Calculated properties

Within RPBE on rescaled r2SCAN geometries, an added fluorine atom in amorphous TiSi (before zero-point correction, for one supercell, atom in its lowest-energy position 2.05 Å, 2.15 Å, 2.16 Å and 2.24 Å from four nearby Ti atoms) (remark: not checked against measurements; a learned potential made the glass) is found to have a lowest site solution energy per atom referenced to gaseous F$_{2}$ of -2.68 eV.
Within PBEsol on rescaled r2SCAN geometries, an added fluorine atom in amorphous Ta$_{36}$Si$_{14}$N$_{50}$ (in one cell, at the most stable site, with nearby atoms Ta 2.07, Ta 2.09, N 2.49 Å away, without zero-point energy) (remark: not checked against measurements; a learned potential made the glass) is found to have a lowest site solution energy per atom referenced to gaseous F$_{2}$ of -3.91 eV.
an added oxygen atom in amorphous TiSi (ensemble average over cells, no zero-point contribution) was studied in RPBE on rescaled r2SCAN geometries (remark: not checked against measurements; a site's energy may be too low, if the glass itself settled; a most stable site has a host atom moved to another place, and a lower one may have been missed; a learned potential made the glass), where its dissolution energy per atom from gaseous triplet O$_{2}$ at the most stable site equals -3.35 eV.
an added oxygen atom in amorphous Ta$_{50}$Si$_{20}$N$_{30}$ (before zero-point correction, for one supercell, atom in its lowest-energy position 2.04 Å, 2.13 Å, 2.22 Å and 2.43 Å from four nearby Ta atoms) was studied in DFT (r2SCAN) (remark: not checked against measurements; the glass itself settled at a site, which makes this unsure; a learned potential made the glass), where its dissolution energy per atom from gaseous triplet O$_{2}$ at the most stable site equals -3.26 eV.
Within PBEsol on rescaled r2SCAN geometries, an added nitrogen atom in amorphous WSi$_{2}$ (ensemble average over cells, no zero-point contribution) (remark: not checked against measurements; a learned potential made the glass) is found to have a lowest site solution energy per atom referenced to gaseous N$_{2}$ of -0.89 eV.
an added oxygen atom in amorphous Ta$_{50}$C$_{25}$N$_{25}$ (before zero-point correction, for one supercell, atom in its lowest-energy position 2.11 Å, 2.13 Å, 2.14 Å and 2.38 Å from four nearby Ta atoms) was studied in DFT (r2SCAN) (remark: not checked against measurements; a most stable site has a host atom moved to another place, and a lower one may have been missed; a learned potential made the glass), where its dissolution energy per atom from gaseous triplet O$_{2}$ at the most stable site equals -4.14 eV.
an extra F atom in amorphous TiN (in one cell, at the most stable site, with nearby atoms Ti 2.07, Ti 2.14, Ti 2.57 Å away, without zero-point energy) was studied in RPBE on rescaled r2SCAN geometries (remark: not checked against measurements; a cell of the glass isn't fully settled; a most stable site has a host atom moved to another place, and a lower one may have been missed; a learned potential made the glass), where its lowest site solution energy per atom referenced to gaseous F$_{2}$ equals -4.20 eV.
an added oxygen atom in amorphous Ru$_{72}$B$_{28}$ (before zero-point correction, for one supercell, atom in its lowest-energy position 1.98 Å, 1.98 Å, 2.01 Å and 2.02 Å from four nearby Ru atoms) was studied in RPBE on rescaled r2SCAN geometries (remark: not checked against measurements; a learned potential made the glass), where its dissolution energy per atom from gaseous triplet O$_{2}$ at the most stable site equals -0.13 eV.
an added boron atom in amorphous Ta$_{2}$N (in one cell, at the most stable site, with nearby atoms Ta 2.18, Ta 2.21, Ta 2.29, Ta 2.33, Ta 2.40, Ta 2.62 Å away, without zero-point energy) was studied in RPBE on rescaled r2SCAN geometries (remark: not checked against measurements; a learned potential made the glass), where its solution energy at the most stable site (per atom, from α-rhombohedral B) equals -1.01 eV.
an added hydrogen atom in amorphous Ni$_{50}$Zr$_{50}$ (before zero-point correction, for one supercell, atom in its lowest-energy position 2.05 Å, 2.09 Å, 2.16 Å and 2.16 Å from four nearby Zr atoms) was studied in DFT (r2SCAN) (remark: this method missed its lab check on diffusion barriers; a learned potential made the glass), where its lowest site solution energy per atom referenced to gaseous H$_{2}$ equals -0.83 eV.
an added chlorine atom in amorphous Ti$_{37}$Al$_{27}$C$_{36}$ (ensemble average over cells, no zero-point contribution) was studied in DFT (r2SCAN) (remark: not checked against measurements; a site's energy may be too low, if the glass itself settled; a most stable site has a host atom moved to another place, and a lower one may have been missed; a learned potential made the glass), where its lowest site solution energy per atom referenced to gaseous Cl$_{2}$ equals -0.69 eV.
Within RPBE on rescaled r2SCAN geometries, an added fluorine atom in amorphous MoN (not ZPE-corrected, lowest-energy site of one cell, surrounding Mo atoms at 2.12, 2.13 and 2.30 Å) (remark: not checked against measurements; a most stable site has a host atom moved to another place, and a lower one may have been missed; a learned potential made the glass) is found to have a lowest site solution energy per atom referenced to gaseous F$_{2}$ of -2.21 eV.
an added oxygen atom in amorphous Ti$_{37}$Al$_{27}$C$_{36}$ (before zero-point correction, for one supercell, atom in its lowest-energy position 1.96 Å, 1.98 Å, 2.01 Å and 2.04 Å from four nearby Ti atoms) was studied in PBEsol on rescaled r2SCAN geometries (remark: not checked against measurements; the glass itself settled at a site, which makes this unsure; a site's energy may be too low, if the glass itself settled; a most stable site has a host atom moved to another place, and a lower one may have been missed; a learned potential made the glass), where its dissolution energy per atom from gaseous triplet O$_{2}$ at the most stable site equals -4.44 eV.
Within PBEsol on rescaled r2SCAN geometries, an added nitrogen atom in amorphous W$_{2}$N (before zero-point correction, for one supercell, atom in its lowest-energy position 2.02 Å, 2.08 Å, 2.09 Å and 2.09 Å from four nearby W atoms) (remark: not checked against measurements; the glass itself settled at a site, which makes this unsure; a learned potential made the glass) is found to have a lowest site solution energy per atom referenced to gaseous N$_{2}$ of -1.61 eV.
Within RPBE on rescaled r2SCAN geometries, an added oxygen atom in amorphous MoN (in one cell, at the most stable site, with nearby atoms Mo 2.10, Mo 2.12, Mo 2.21, Mo 2.25, Mo 2.37 Å away, without zero-point energy) (remark: not checked against measurements; a most stable site has a host atom moved to another place, and a lower one may have been missed; a learned potential made the glass) is found to have a dissolution energy per atom from gaseous triplet O$_{2}$ at the most stable site of -2.33 eV.
an added carbon atom in amorphous Ru$_{50}$Ta$_{50}$ (ensemble average over cells, no zero-point contribution) was studied in DFT (r2SCAN) (remark: not checked against measurements; a learned potential made the glass), where its solution energy at the most stable site (per atom, from diamond) equals -0.94 eV.
Within DFT (r2SCAN), an added fluorine atom in amorphous Mo$_{2}$C (before zero-point correction, for one supercell, atom in its lowest-energy position 2.22 Å, 2.23 Å, 2.23 Å and 2.26 Å from four nearby Mo atoms) (remark: not checked against measurements; a most stable site has a host atom moved to another place, and a lower one may have been missed; a learned potential made the glass) is found to have a lowest site solution energy per atom referenced to gaseous F$_{2}$ of -1.42 eV.
Within RPBE on rescaled r2SCAN geometries, an added hydrogen atom in amorphous Ta$_{4}$N$_{5}$ (in one cell, at the most stable site, with nearby atoms N 1.03, N 1.99, Ta 2.63 Å away, without zero-point energy) (remark: not checked against measurements; a learned potential made the glass) is found to have a lowest site solution energy per atom referenced to gaseous H$_{2}$ of -0.15 eV.
an added carbon atom in amorphous TiSi (in one cell, at the most stable site, with nearby atoms Si 1.88, Ti 2.10, Ti 2.12, Ti 2.12, Ti 2.15, Ti 2.17 Å away, without zero-point energy) was studied in PBEsol on rescaled r2SCAN geometries (remark: not checked against measurements; a learned potential made the glass), where its solution energy at the most stable site (per atom, from diamond) equals -0.94 eV.
an extra F atom in amorphous Ta4N5 (in one cell, at the most stable site, with nearby atoms Ta 2.09, Ta 2.25, Ta 2.40 Å away, without zero-point energy) was studied in PBEsol on rescaled r2SCAN geometries (remark: not checked against measurements; a most stable site has a host atom moved to another place, and a lower one may have been missed; a learned potential made the glass), where its lowest site solution energy per atom referenced to gaseous F$_{2}$ equals -4.22 eV.
an added hydrogen atom in amorphous W$_{2}$N (not ZPE-corrected, lowest-energy site of one cell, surrounding W atoms at 1.94, 1.96 and 1.98 Å) was studied in DFT (r2SCAN) (remark: not checked against measurements; a learned potential made the glass), where its lowest site solution energy per atom referenced to gaseous H$_{2}$ equals -0.31 eV.
an added oxygen atom in amorphous W$_{2}$C (in one cell, at the most stable site, with nearby atoms W 2.12, W 2.17, W 2.18, W 2.18, W 2.23 Å away, without zero-point energy) was studied in DFT (r2SCAN) (remark: not checked against measurements; a learned potential made the glass), where its dissolution energy per atom from gaseous triplet O$_{2}$ at the most stable site equals -2.43 eV.
Within PBEsol on rescaled r2SCAN geometries, an added fluorine atom in amorphous Ti$_{42}$Si$_{8}$N$_{50}$ (not ZPE-corrected, lowest-energy site of one cell, surrounding Ti atoms at 2.03, 2.10 and 2.36 Å) (remark: not checked against measurements; a most stable site has a host atom moved to another place, and a lower one may have been missed; a learned potential made the glass) is found to have a lowest site solution energy per atom referenced to gaseous F$_{2}$ of -4.64 eV.
Within RPBE on rescaled r2SCAN geometries, an added oxygen atom in amorphous Ta$_{50}$N$_{32}$O$_{18}$ (before zero-point correction, for one supercell, atom in its lowest-energy position 2.00 Å, 2.09 Å, 2.11 Å and 2.17 Å from four nearby Ta atoms) (remark: not checked against measurements; a learned potential made the glass) is found to have a dissolution energy per atom from gaseous triplet O$_{2}$ at the most stable site of -3.68 eV.
an added oxygen atom in amorphous Ta$_{36}$Si$_{14}$N$_{50}$ (ensemble average over cells, no zero-point contribution) was studied in RPBE on rescaled r2SCAN geometries (remark: not checked against measurements; the glass itself settled at a site, which makes this unsure; a cell of the glass isn't fully settled; a learned potential made the glass), where its dissolution energy per atom from gaseous triplet O$_{2}$ at the most stable site equals -3.43 eV.
an added oxygen atom in amorphous WN (before zero-point correction, for one supercell, atom in its lowest-energy position 2.08 Å, 2.10 Å, 2.12 Å and 2.18 Å from four nearby W atoms) was studied in RPBE on rescaled r2SCAN geometries (remark: not checked against measurements; a learned potential made the glass), where its dissolution energy per atom from gaseous triplet O$_{2}$ at the most stable site equals -2.19 eV.
an added oxygen atom in amorphous Ti$_{35}$Si$_{22}$N$_{43}$ (in one cell, at the most stable site, with nearby atoms Si 1.71, Ti 2.09, Ti 2.14, Ti 2.17, Ti 2.30 Å away, without zero-point energy) was studied in DFT (r2SCAN) (remark: not checked against measurements; a site's energy may be too low, if the glass itself settled; a most stable site has a host atom moved to another place, and a lower one may have been missed; a learned potential made the glass), where its dissolution energy per atom from gaseous triplet O$_{2}$ at the most stable site equals -4.58 eV.
Within RPBE on rescaled r2SCAN geometries, an added fluorine atom in amorphous Ru$_{50}$Ta$_{50}$ (ensemble average over cells, no zero-point contribution) (remark: not checked against measurements; a learned potential made the glass) is found to have a lowest site solution energy per atom referenced to gaseous F$_{2}$ of -1.53 eV.
an added carbon atom in amorphous Ta$_{36}$Si$_{14}$N$_{50}$ (in one cell, at the most stable site, with nearby atoms Si 1.91, Ta 2.09, Ta 2.25, Ta 2.29, Ta 2.30 Å away, without zero-point energy) was studied in PBEsol on rescaled r2SCAN geometries (remark: not checked against measurements; the glass itself settled at a site, which makes this unsure; a learned potential made the glass), where its solution energy at the most stable site (per atom, from diamond) equals 0.13 eV.
Within RPBE on rescaled r2SCAN geometries, an extra H atom in amorphous Mo2C (in one cell, at the most stable site, with nearby atoms Mo 1.88, Mo 2.01, Mo 2.11, Mo 2.12 Å away, without zero-point energy) (remark: not checked against measurements; a learned potential made the glass) is found to have a lowest site solution energy per atom referenced to gaseous H$_{2}$ of 0.03 eV.
an extra H atom in amorphous Ta50N32O18 (mean over cells, without zero-point energy) was studied in DFT (r2SCAN) (remark: not checked against measurements; a learned potential made the glass), where its lowest site solution energy per atom referenced to gaseous H$_{2}$ equals -0.64 eV.
Within DFT (r2SCAN), an added oxygen atom in amorphous W$_{2}$N (before zero-point correction, for one supercell, atom in its lowest-energy position 2.00 Å, 2.06 Å, 2.10 Å and 2.11 Å from four nearby W atoms) (remark: not checked against measurements; a cell of the glass isn't fully settled; a learned potential made the glass) is found to have a dissolution energy per atom from gaseous triplet O$_{2}$ at the most stable site of -2.96 eV.